At the r2SCAN level, BaMnCoAs$_2$ (I-4m2) (remark: doubtful: it includes the strain energy of another functional's geometry) shows a formation enthalpy of -0.68 eV atom⁻¹.

At the LDA level, WGeSi (Cm) shows a formation enthalpy of -0.22 eV atom⁻¹.

At the PBEsol level, W$_2$IrAg (Pmm2) (remark: doubtful: it includes the strain energy of another functional's geometry) shows a formation enthalpy of 0.23 eV atom⁻¹.

At the LAK level, P$_2$Se$_3$ (diphosphorus triselenide) (P2$_1$/c) (remark: doubtful: it includes the strain energy of another functional's geometry) shows a formation enthalpy of 0.02 eV atom⁻¹.

According to SevenNet-l3i5 (machine-learned potential), RuIr (Pm-3m) has a formation enthalpy of 0.15 eV atom⁻¹.

At the LDA level, ZrTaSiGe (Pmm2) (remark: doubtful: it includes the strain energy of another functional's geometry) shows a formation enthalpy of -0.40 eV atom⁻¹.

At the SevenNet-l3i5 (machine-learned potential) level, ordered PbZr$_{0.5}$Hf$_{0.5}$O$_3$ (Amm2) shows a formation enthalpy of -2.50 eV atom⁻¹.

According to LAK, ordered Ta$_{0.5}$Nb$_{0.5}$O$_2$ (Cmmm) (remark: doubtful: it includes the strain energy of another functional's geometry) has a formation enthalpy of -2.87 eV atom⁻¹.